DFT results

GGA-PBEsol run on NaBiSSe [R3m] finished: lowest optical phonon frequency at Γ (imaginary shown as negative) = 86.13 cm-1, average ε_∞ = 9.684, zero-frequency electronic refractive index (directional average) = 3.112
rigid-ion Morse (force field) run on Mg3ZnSi2O8 [Cm], uniaxially strained by +3% along [001] finished: lowest optical phonon frequency at Γ (imaginary shown as negative) = 76.19 cm-1
HSE run on IrCuAl4 [C2/m] finished: electronic DOS in a window of about ±0.2 eV centered on the Fermi energy = 0.203 states/eV per atom, isotropic shear modulus μ (Hill approximation) = 65.51 GPa, Young's modulus E in the Hill approximation = 169.8 GPa, polycrystalline Poisson's ratio ν (Hill average) = 0.296, isotropic aggregate V_P = 5.653 km s⁻¹, v_t (polycrystal) = 3.042 km s⁻¹
PBEsol on HSE06 bands + spin-orbit coupling run on ordered Ge0.5Si0.5S2 [I-4] finished: orientation-averaged electron mobility at 300 K = 24.73 cm²/(V s), 300 K electron mobility parallel to the basal plane = 18.77 cm²/(V s), 300 K electron mobility along the crystallographic c-axis = 36.64 cm²/(V s), orientation-averaged mobility of holes at 300 K = 12.11 cm²/(V s), mobility of holes parallel to the basal plane at T = 300 K = 12.47 cm²/(V s), 300 K hole mobility along the crystallographic c axis = 11.38 cm²/(V s)
DFT-LDA run on ScZrRuIr [F-43m] finished: lowest optical phonon frequency at Γ (imaginary shown as negative) = 165.9 cm-1
BEEF-vdW run on wurtzite AlN [P63mc], +2.25% shear strain between [0001] and [11-20] finished: strain energy E_s = 1.935 meV per atom, shear stress component = 2.590 GPa
r²SCAN run on Al4NPAs2 [Amm2], using the Ga4NPAs2 cell parameters finished: ⟨d_NN⟩ = 2.185 Å, average first-shell bond length around the Al site = 2.209 Å
GGA-PBEsol run on wurtzite BP, uniaxially strained by -1.6% along [11-20] finished: strain energy E_s = 3.848 meV per atom, applied uniaxial stress (σ > 0 for tension) = -6.702 GPa
r2SCAN-L run on Cd2SnPbPAs3 [P1] finished: formation enthalpy = -0.10 eV atom⁻¹
HISS run on HfGa2Al3 [P-4m2] finished: lowest optical phonon frequency at Γ (imaginary shown as negative) = 94.24 cm-1
r²SCAN run on MgCdZn2Te4 [I-4] finished: formation enthalpy = -0.68 eV atom⁻¹
EAM (force field) run on ZrNi2Cu [I-4m2] finished: average volume per atom = 13.1 A^3/atom